trigonal Sr3NiAl3Ge2 [P31m], neutral Al_i, 27-atom supercell, referenced to the pure elements / HSE06 (remark: doubtful: it includes the strain energy of another functional's geometry) / defect formation energy 0.03 eV
tetragonal Sc2CrPt9 [P4/mmm] / PBEsol+DMFT / largest lasting moment of a d shell in the paramagnet 3.779 μB / largest instantaneous moment of a d shell 3.970 μB